A Ga atom (bonded to 5 O; 3.41 Å from the defect) at interstitial H (charge -1; as H on metal; nearest metals Ga at 1.5 Å, Ga at 2.6 Å, Ga at 3.4 Å, Ga at 3.4 Å and Ga at 3.5 Å) in glassy Ga2O3 was studied in r2SCAN (remark: not checked against measurements; a learned potential made the glass; usually not the lowest form at this charge; without the cell's charged background, about 0.2 eV higher per unit of positive charge; with the core hole its sign may differ), where its initial-state Ga 1s binding energy relative to the average for gallium in the defect-free film equals 0.19 eV and its initial-state Ga 1s core-level binding energy shift relative to the same atom in the defect-free structure equals -0.07 eV.
An O atom (neighbours Zn at 1.91 Å (which has 4 O), In at 2.06 Å (5 O), In at 2.14 Å (4 O); 3.15 Å from the defect) at an O vacancy (charge 0; the missing O was bonded to 1 In and 3 Zn; nearest metals In at 1.4 Å, Zn at 1.9 Å, Zn at 2.0 Å, Zn at 2.2 Å and Zn at 3.2 Å) in amorphous In-Ga-Zn oxide (In:Ga:Zn = 2:1:3) (1 eV broadening, energy scale calibrated to ZnO's measured peak) was studied in r2SCAN with half a core hole (remark: not checked against measurements; a learned potential made the glass), where its maximum cross-section σ_max of the 1st of 5 O K-edge absorption peaks equals 0.88 Mb, its oxygen K-edge photoabsorption cross section at peak 2 of 5 equals 0.90 Mb, its photoabsorption cross-section σ at the 3rd of 5 O K-edge peaks equals 0.91 Mb, its photoabsorption cross-section σ at O K-edge peak 4 of 5 equals 0.61 Mb and its photoabsorption cross-section σ at O K-edge peak 5 of 5 equals 0.56 Mb.
Within r2SCAN, B(Si)–B(Si) in 4H-silicon carbide (P63mc, #186) (4H polytype, charge -1, C1 symmetry, atom: the defect's B with the shorter distance to its nearest C, with 3 C as neighbours) is found to have a single-atom spring constant k_max along the stiffest direction with all other atoms clamped of 21.6 eV/Å², a second-largest eigenvalue of the single-atom Hessian (all other atoms frozen) of 20.7 eV/Å² and a self-force constant along the softest principal axis with the rest of the lattice frozen of 9.82 eV/Å².
the reaction Ni(CH2CHCH2)2* → Ni(CH2CHCH2)(CH2CHCH)* + H* on Ni-terminated δ-Ni2Si(100) (axes b < a < c) precovered with 13.4 Si per nm² (1.05 nm² cell) was studied in rev-vdW-DF2 (remark: this method missed its lab check on clean surfaces' barriers; the surface itself rearranges; it binds differently on the clean surface), where its transition-state destabilisation relative to the clean surface, both energies referenced to the gas (positive = less stable) equals 0.65 eV.
Within HSE06 ΔSCF on r2SCAN+rVV10 geometries, a surface As atom (bonded to Ga, and to N of the adsorbate; 0.1 Å above the adsorbate-free surface's top heavy atom) beside reacted NF3 (split into FN (on As and Ga) and 2 × F (on Ga)) on clean GaAs(110) slab (coverage 0.74 per nm²) (remark: its lab check passed, but had no case like this; its calibration, in a metal, may not carry over; other products may be lower; less sure, as electrons probably drifted into a level that the hole pulls down) is found to have a binding energy Eb of the arsenic 3d5/2 level with respect to the vacuum level of the surface without adsorbates (calibrated to one measured line) of 46.74 eV.
Within r2SCAN, Sn substituting for Mo in amorphous MoN (mean over sites) (remark: not checked against measurements; a learned potential made the glass; only 2 sites gave a value; sites were chosen for an easy hop of the host's atom) is found to have a vacancy-mechanism activation energy referenced to Mo self-diffusion, ΔEm − Eb with Eb positive for attraction of -1.88 eV.
Within r2SCAN+rVV10, the reaction O-Hf(OtBu)3* + H2O → O-Hf(OH)(OtBu)2* + tBuOH (co-reactant's ligand exchange; following O-H* + Hf(OtBu)4 → O-Hf(OtBu)3* + tBuOH; the grafted Hf is bonded to two O of the surface) on hydroxylated monoclinic HfO2(-111) surface with terminal and bridging OH densities of 2.3 and 2.3 nm⁻², respectively (1.31 nm² cell) (remark: the saddle may be that of another motion) is found to have a transition-state interatomic distance of the H–O bond made in the reaction of 0.98 Å, a transition-state interatomic distance of the Hf–O bond made in the reaction of 2.07 Å, a d(O–H) at the TS (bond cleaved) of 1.71 Å, a TS bond length of the shorter of the two Hf–O bonds that are cleaved of 2.39 Å, a R(Hf-O) in the transition-state geometry, longer of the two bonds broken of 3.32 Å and a lower bound on the size of the imaginary frequency along the reaction coordinate at the TS of 35 cm⁻¹.
Within r2SCAN, an O vacancy holding one H (charge 0; as H on metal; the missing O was bonded to 3 In and 1 Zn; nearest metals Zn at 1.8 Å, In at 2.2 Å, In at 2.4 Å, In at 2.6 Å and Zn at 3.0 Å) in glassy InGaZnO4 (remark: not checked against measurements; a learned potential made the glass; it may ionize in a larger cell; this form is never the stable one in HSE06) is found to have a square root of the second central moment of the full EPR spectrum due to In, Ga and H hyperfine interactions of 105.6 mT, an overall ESR hyperfine broadening from In, Ga and H nuclei (standard deviation σ, single dominant nucleus excluded) of 26.0 mT and a participation ratio (PR) of the spin density as a fraction of a roughly 170-atom cell of 0.034.
Within DD-PBE0 on HSE06 geometries, N on O's site next to N on O's site in rutile SnO2 (P42/mnm) (charge -1, spin 1/2, about Cs symmetry, nucleus: Sn with 1 N at 2.02 Å and 5 O at 2.08 to 2.10 Å, 4.18 Å from the atom with the most spin, mean of 2 alike) is found to have an atomic spin population (Voronoi partitioning) of 0.000 electrons.
interstitial N at the (101) twin boundary in MnP-type NiSi (one solute atom per 1.01 nm²) was studied in r2SCAN (remark: not checked against measurements), where its lowest segregation energy relative to an interstitial site in bulk NiSi (negative = favored) equals -1.63 eV.
Within PBEsol on HSE06 geometries, the Cr(Ge) defect in Ge (germanium) (at the measured lattice, charge 0, spin 1, about Td symmetry, nucleus: Ge with 4 Ge at 2.45 Å, 7.97 Å from the atom with the most spin, mean of 12 alike) (remark: may be spin-contaminated) is found to have an atomic spin population (Voronoi partitioning) of -0.007 electrons.
A free-standing 1.3 nm thick (0001) film of TaN (P-6m2) (9 atomic layers, both faces Ta-terminated, with 6.7 O atoms/nm² adsorbed in an ordered layer on the top face, 300 K, current along [1-100]) was studied in PBEsol + non-self-consistent spin-orbit coupling on rescaled r2SCAN geometries (remark: not checked against measurements; a slightly lower magnetic state may exist), where its width-normalized ballistic conductance equals 7.07 G₀/nm, its ballistic conductance per unit cross-sectional area equals 0.424 ×10¹⁵ S/m², its ballistic conductance per unit area relative to bulk equals 22.4 and its σ/σ_bulk (same constant τ) equals 22.2.
Within ωB97M-V/C-PCM//B3LYP-D4, the reaction SiH(SiH3)2-SiH3 + HF (Si-Si cleavage, aqueous, Si cluster model) (6 further explicit waters, etchant at 1 mol/L, direct path with no adduct) (remark: this method missed its lab check; the change with temperature is unreliable) is found to have a log10 of the pseudo-first-order Eyring rate constant per bond in s⁻¹ at 80 °C and 1 mol/L etchant of -7.5.
Within LAK on r2SCAN geometries, an In atom (bonded to 6 O; 3.88 Å from the defect) at interstitial H (charge -1; as H on metal; nearest metals Ga at 1.6 Å, In at 2.3 Å, Zn at 2.7 Å, In at 2.8 Å and In at 3.3 Å) in amorphous In-Ga-Zn oxide (In:Ga:Zn = 3:2:1) (remark: such values missed their lab check, which had only other elements; a learned potential made the glass; usually not the lowest form at this charge) is found to have a ¹¹⁵In quadrupole coupling C_Q (eQV_zz/h) of -292 MHz.
The K(Cd) defect in Mg3CdTe4 (P-43m, #215) (an ordered alloy) was studied in DD-RSH-CAM (remark: spin-orbit coupling matters here, and is left out; a charge may not be stable; a lower state may be missing; this method missed its lab check), where its (2+/+) thermodynamic transition level above the valence band edge equals 0.18 eV and its (2+/+) thermodynamic transition level below the conduction band edge equals 3.18 eV.
One impact of a neutral 25 eV Xe atom on F-modified Si(100) (13.5 F nm⁻² added to the bare p(2×2) buckled-dimer reconstruction) (incident along the normal, on a line that passes 0.72 Å from F 1.0 Å above the top and 1.81 Å from Si 0.2 Å below the top, slab at 0 K) was studied in PBEsol on r2SCAN geometries (remark: not checked against measurements; a longer run might end differently; one trajectory, not a mean), where its energy of the relaxed post-impact slab and all outgoing species at rest, relative to the initial slab plus the isolated projectile equals 3.72 eV.
the reaction MoF6* → MoF5* + F* on Si-terminated Mo3Si(110) precovered with 3.0 N(CH3)2 per nm² (1.35 nm² cell) was studied in RPBE//rev-vdW-DF2 (remark: the layer rearranges into a higher form than its reference, and a lower one may exist), where its intrinsic activation energy of the surface step, from the adsorbed reactant equals 0.83 eV and its transition-state destabilisation relative to the clean surface, both energies referenced to the gas (positive = less stable) equals 0.38 eV.
Within LC-ωPBE-D3(BJ)/SMD//B3LYP-D4, Si(SiH3)3-H + HF (Si-H cleavage in water, Si cluster model) (1 further explicit water, etchant at 1 mol/L, direct path with no adduct) (remark: this method missed its lab check) is found to have a Gibbs free energy of the reactant complex relative to the separated reactants at 25 °C of 23.1 kJ mol⁻¹, an activation free energy ΔG‡ for Si–H scission with Si–F bond formation and 2 H transfers at 25 °C (referenced to infinitely separated reactants) of 162.8 kJ mol⁻¹ and a Gibbs free energy of the product complex relative to the separated reactants at 25 °C of -18.4 kJ mol⁻¹.
Within r2SCAN with semicore states, a Zn atom (bonded to 4 O at 1.93 to 2.00 Å) in non-crystalline Ga-Zn oxide of metal composition Ga:Zn = 1:5 (defect-free, quenched sample 3) (remark: such values missed their lab check; a learned potential made the glass) is found to have a ⁶⁷Zn quadrupolar coupling constant C_Q of 26.2 MHz.
Within r2SCAN+rVV10//rev-vdW-DF2, the elementary step CNH2* → CNH* + H* on D0₂₃-type ZrAl3(110) with Al termination (remark: the same calculation in rev-vdW-DF2 missed its lab check) is found to have an intrinsic activation energy of the surface step, from the adsorbed reactant of 1.23 eV.
the reaction Ru(C2H5)Cp(CO)2* → Ru(cyclo[CCHCHCHCH])(C2H5)(CO)2* + H* on Ru(10-15) precovered with 8.9 O per nm² (1.69 nm² cell) was studied in optB88-vdW//rev-vdW-DF2 (remark: the same calculation in rev-vdW-DF2 missed its lab check on clean surfaces' barriers; the layer has a lower arrangement that the search missed; the layer rearranges into a higher form than its reference, and a lower one may exist; the search may have missed a lower arrangement of the layer), where its transition-state energy referenced to the vapour-phase reactant equals -1.21 eV.
Within r2SCAN, an O atom (bonded to 1 In and 3 Zn; 2.91 Å from the defect) at an O vacancy with one H 2.7 Å away (charge -1; as H on metal; the missing O was bonded to 4 Zn; the metals nearest to the vacant site are Zn at 1.6 Å, Zn at 1.7 Å, Zn at 1.7 Å, Zn at 2.8 Å and Zn at 3.1 Å) in non-crystalline In-Zn oxide of metal composition In:Zn = 1:5 (remark: such values missed their lab check; a learned potential made the glass; metals trap two of the electrons, and in HSE06 such forms are almost never as stable as charge +1) is found to have a C_Q(¹⁷O) of 5.28 MHz and a quadrupolar asymmetry of 0.44.
Within PBEsol, the band of the symmetric C-H stretch of CH3 bonded to Hf (one mode per cell) at the reacting site after the step O-H* + Hf(MeCp)2Me(OMe) → O-Hf(MeCp)Me(OMe)* + MeCpH on hydroxylated α-cristobalite SiO2(101) (single silanols, 4.9 OH/nm²) (1.6 nm² cell) (remark: such values missed their lab check in r2SCAN+rVV10; the product may have lower forms) is found to have a vibrational frequency in the harmonic approximation of 2919 cm⁻¹.
the reaction SiH3CH3* → CH3* + SiH3* on Si-terminated CoSi2(111) precovered with 5.4 CH3 per nm² (1.12 nm² cell) was studied in harmonic transition-state theory on r2SCAN+rVV10//rev-vdW-DF2 (remark: the same calculation in rev-vdW-DF2 missed its lab check on clean surfaces' barriers; the surface itself rearranges; the layer rearranges into a lower form than its reference), where its log10 of the reverse rate constant in s⁻¹ at 300 °C, per site at unit coverages equals -11.7.